r²SCAN run on InGaZnO4 in the amorphous state, H atom (neighbours In at 1.92 Å (which has 5 O), In at 1.97 Å (5 O); nearest O at 2.69 and 2.74 Å) at interstitial H (charge -1; as H on metal; nearest metals In at 1.9 Å, In at 2.0 Å, Zn at 3.3 Å, Zn at 3.3 Å and Ga at 3.3 Å) (remark: such values missed their lab check, which had only other elements; a learned potential made the glass; usually not the lowest form at this charge) finished: quadrupolar coupling C_Q(²H) = 0.052 MHz, EFG asymmetry parameter η = 0.23
HSE06 (partly with r2SCAN force constants) + T-matrix and Boltzmann transport run on zinc-blende BAs, boron vacancies, charge state -3, free-carrier scattering neglected (remark: the same calculation in r2SCAN missed its lab check on dopants that give free carriers; from a small supercell, whose images affect the defect strongly; a lower structure may have been missed; this charge state may not be the stable one) finished: defect density required to reduce the lattice thermal conductivity by 10% at 300 K = 2.8e+17 per cm³, defect density required to reduce the lattice thermal conductivity by 50% at 300 K = 2.9e+18 per cm³